DFT results

According to r2SCAN+rVV10, cubic KNa$_{2}$Sb [Fm$\bar{3}$m] has a mean atomic volume of 28.2 Å^3/atom. According to r2SCAN+rVV10, CuInTeS [I212121] has a mean atomic volume of 25.1 Å^3/atom. According to r²SCAN, monoclinic MgN$_{8}$NiW$_{4}$ [P2/m] has a modulus of rigidity of 122 GPa and an E of 306 GPa. At the r2SCAN0 level, tetragonal BeMg$_{15}$O$_{16}$ [P4$_{2}$/mmc] shows a calculated band gap of 5.77 eV. At the the study of a defect (r2SCAN, against HSE06's band edges) level, $\mathrm{H_{i}}$ in tetragonal FIPbSeSr [P4/nmm] shows a defect formation enthalpy at mid-gap E$_{F}$ under the growth conditions most favourable to the defect of 1.84 eV. According to the study of a defect (r2SCAN, against HSE06's band edges), $\mathrm{Cu_{i}}$ in cubic Lu$_{2}$O$_{7}$Si$_{2}$ [Fd$\bar{3}$m] has a defect formation enthalpy at mid-gap E$_{F}$ under the growth conditions most favourable to the defect of 5.50 eV and an E$_{f}$(Cu_i) at E$_{F}$ = E$_{VBM}$ + E$_{g}$/2 with μ_Cu at its elemental value of 5.50 eV. At the HSE06 level, La2WO6 [P212121] shows a calculated minimum vertical gap between the valence and conduction bands of 4.86 eV. At the r2SCAN+U level, hexagonal K$_{2}$Ni$_{2}$O$_{7}$Si$_{2}$ [P6$_{3}$/mcm] shows a net magnetization of 0.00 μ_B/atom. At the r²SCAN level, the (102) surface of SrUO4 [Pbcm] shows a surface energy γ of 0.75 J/m^2. According to r²SCAN, tetragonal FeRh [P4/nmm] has a ΔE vs. competing phases of 37 meV/atom and a total DOS at the Fermi energy of 0.60 per eV per atom. At the r²SCAN level, TiNi7Hg3 [P-3] (remark: the magnetic order is undecided) shows a maximum local magnetic moment of 0.74 μ_B, a spontaneous magnetization of 0.20 T, an abs(P(E$_{F}$)) of 58 % and a magnetic energy difference ΔE = E$_{other}$ − E$_{FM}$ (lowest-energy other order) of 3 meV per magnetic atom. According to r²SCAN, rhombohedral N$_{4}$NaTa$_{2}$Ti [R$\bar{3}$m] has a bulk modulus B$_{0}$ of 194 GPa. According to r²SCAN, c-N$_{4}$Zr$_{3}$ [I$\bar{4}$3d] has a calculated band gap of 1.01 eV. Experiment gives N4Zr3 (I-43d) a band gap of 1.6 eV (cubic Th3P4 type, direct; spectroscopy combined with theory, soft X-ray spectroscopy). At the r²SCAN level, a (0 0 1)-oriented surface of NaCl-type SY shows a surface energy γ of 0.65 J/m^2. At the HSE06 level, CuCd(OH)Cl$_{2}$ [P$\bar{3}$m1] shows a calculated band gap of 1.58 eV. According to HSE06, BiZnO3 [R3] has a calculated minimum vertical gap between the valence and conduction bands of 2.25 eV and a calculated SOC-corrected band gap of 1.47 eV.